DFT results

According to PBEsol, osmium iron nickel boride (OsFe2NiB4) (Pm) has a density of states within about 0.4 eV of the Fermi level of 0.596 states/eV per atom, a spin polarisation near the Fermi level of -39.20 % and a largest spin moment on one atom of 1.395 μB.
At the PBE+D3(BJ) level, HfSSnTe3 (Pm) shows a density of states within about 0.4 eV of the Fermi level of 0.335 states/eV per atom.
According to rev-vdW-DF2, neutral B_{i} in δ-MoN (P63mc) (32-atom host supercell) has a density of states within about 0.4 eV of the Fermi level of 0.418 states/eV per atom.
At the r²SCAN level, Ag2Al5 intermetallic (R-3m) shows a density of states within about 0.4 eV of the Fermi level of 0.329 states/eV per atom.
According to PBEsol, HfTi2Nb3N6 (C2/m) has a density of states within about 0.4 eV of the Fermi level of 0.420 states/eV per atom.
At the WC level, Cd_{Tl} in TlIn intermetallic (R-3m) (Cd doping level: 6.25%) shows a density of states within about 0.4 eV of the Fermi level of 0.606 states/eV per atom.
According to PBE, Li2Pd3Pt9Cd2 (Fmm2) has a density of states within about 0.4 eV of the Fermi level of 0.751 states/eV per atom.
At the PBE level, neutral V_{Se} (site 2 of 2) in Pt3S3Se2Te (Cm) (27-atom host supercell) shows a density of states within about 0.4 eV of the Fermi level of 0.287 states/eV per atom.
According to r²SCAN, a neutral Ni vacancy in PdNiGeSi (P21/m) (32-atom cell) has a density of states within about 0.4 eV of the Fermi level of 0.314 states/eV per atom.
At the LDA level, titanium platinum selenide (TiPtSe4) (P-3m1) shows a density of states within about 0.4 eV of the Fermi level of 0.315 states/eV per atom.
According to r²SCAN, NbRu2Al (P4/mmm) has a density of states within about 0.4 eV of the Fermi level of 0.279 states/eV per atom.
At the PBE level, Hf_{Na} in sodium palladium oxide (NaPd3O4) (Pm-3n) (1 in every 4 substituted) shows a density of states within about 0.4 eV of the Fermi level of 0.248 states/eV per atom.
According to LDA, Ge_{Sn} (site 1 of 2) in Ni2CuSn intermetallic (Amm2) (1 in every 8 substituted) has a density of states within about 0.4 eV of the Fermi level of 0.622 states/eV per atom.
At the PBEsol level, Se_{Sb} (3-fold site) in B3InP2Sb2 (Pm) (Se doping level: 25%) shows a density of states within about 0.4 eV of the Fermi level of 0.245 states/eV per atom.
At the vdW-DF-cx level, B_{C} in MAX-phase CGaTi2 (B doping level: 25%) shows a density of states within about 0.4 eV of the Fermi level of 0.462 states/eV per atom.
At the LDA level, Cl_{S} (next to 3 Mo) in molybdenum vanadium sulfide (MoVS4) (P-6m2) (1 in every 16 substituted) shows a density of states within about 0.4 eV of the Fermi level of 0.430 states/eV per atom, a net spin moment of the cell of 0.001 μB and a largest spin moment on one atom of 0.000 μB.